Calculations on LaCdIn2Al4 (P4/mmm) with hybrid DFT (HSE06) yield a calculated bandgap of 0.00 eV.

With hybrid DFT (HSE06), we obtain for a neutral Ga-on-In antisite defect (Ga_{In}) in InGa4Al3N8 (Pm, monoclinic) (supercell size: 64 atoms) a calculated largest gap near EF of 3.364 eV and a calculated gap between the highest occupied and lowest unoccupied levels of 3.364 eV.

With hybrid DFT (HSE06), we obtain for Co substituting for Zr (12-fold site) in Zr5Te4 (I4/m) (1 in 15) a DOS within ~0.4 eV of EF of 0.418 states/eV per atom, a DOS spin polarization near EF of 0.11 %, a net μ_spin per cell of 2.035 μB and a highest spin magnetic moment among all atomic sites of 2.084 μB.

Calculations on a sheet of Ag2MoBr6 (R-3) (2 layers) with DFT (LDA) yield a magnetic moment of 0.22 μB/atom.

Calculations on Hf3Au2CuAl3 (P-62m, hexagonal) with optPBE-vdW (remark: doubtful: it includes the strain energy of another functional's geometry) yield an enthalpy of formation of -0.49 eV/atom.

With DFT (r2SCAN), we obtain for a (100) film of SrIn2Bi (about 10 Å thick (on the ordered crystal's own axes), with Al for the outermost In) a DOS within ~0.2 eV of EF of 0.464 states/eV per atom.

Calculations on a neutral O vacancy in Sc4CNO2 (I4/mmm) (40-atom cell) with DFT (r2SCAN) yield a mean outward relaxation of the nearest neighbours around the defect of 0.051 Å and a greatest distance moved by any host atom of 0.059 Å.

With DFT (LDA), we obtain for the (110) surface of Sc3NiZn2 (P4/mmm) (9.1 Å film) (remark: doubtful: it includes the strain energy of another functional's geometry) an E_surf of 1.52 J/m^2.

With HSE06+D3, we obtain for a sheet of Zr4SnSe10 (C2/m, monoclinic) (2-layer slab) an electron affinity χ of 5.29 eV.

Calculations on a substitutional Pd impurity at the Cu site (Pd_{Cu}) in L21 TiCu2Al (1 in every 16 substituted) with DFT (r2SCAN) yield an a of 5.999 Å, an average distance from the dopant site to its 8 nearest neighbors of 2.643 Å and a relative change in mean atomic volume of 0.795 %.

With DFT (PBEsol), we obtain for CrSn2 (Fddd, orthorhombic) (remark: not the ground state) a mean atomic volume of 20.5 Å^3/atom.

With PET-OMat-S (machine-learned potential), we obtain for Ta3Rh (Pm-3n, cubic) a mean atomic volume of 17.2 Å^3/atom.

Calculations on a substitutional In impurity at the Ge site (In_{Ge}) in Mg3ZnGe2O8 (R-3m, rhombohedral) (1 in every 4 substituted) with hybrid DFT (HSE06) yield a calculated largest gap near EF of 3.148 eV, a calculated gap between the highest occupied and lowest unoccupied levels of 0.000 eV, a net μ_spin per cell of 1 μB and a highest spin magnetic moment among all atomic sites of 0.230 μB.

With HISS+SOC, we obtain for the RbMo3Se3(0001) surface (P63/m, hexagonal) (t_film = 8.9 Å) an ionization potential (IP) of 4.78 eV.

Calculations on a substitutional Zn impurity at the Mn site (Zn_{Mn}) in BaSrMn2O5 (P4/mmm, tetragonal) (1 in every 8 substituted) with DFT (LDA) (remark: not the ground state; doubtful: it includes the strain energy of another functional's geometry) yield a substitutional energy of 0.10 eV.

With DFT (PBEsol), we obtain for C substituting for P (site 1 of 2) in Ga5P2AsSb2 (C2) (1 in 6) a calculated gap between the highest occupied and lowest unoccupied levels of 0.000 eV.